According to harmonic transition-state theory on rev-vdW-DF2, the loss of one H atom from adsorbed BH3 to the Mo(110) surface, leaving BH2* and H*, at a bromine precoverage of 6.2 atoms per nm² (slab area 1.12 × 10⁻¹⁴ cm² per cell) (remark: this method missed its lab check on clean surfaces' barriers; any barrier to entering the layer is left out) has a log10 of the probability of reaction per impinging gas molecule at 300 °C, provided the layer does not block it of 0.0. At the harmonic transition-state theory on rev-vdW-DF2 level, the reaction Ru(EtCp)2* → Ru(cyclo[C(CHCH3)CHCHCHCH])(EtCp)* + H* on Ru(0001) precovered with 3.8 NH per nm² (1.59 nm² cell) (remark: this method missed its lab check on clean surfaces' barriers; any barrier to entering the layer is left out; may be too fast, as any rise to the separated fragments isn't counted) shows a log10 of the probability of reaction per impinging gas molecule at 300 °C, provided the layer does not block it of -0.8.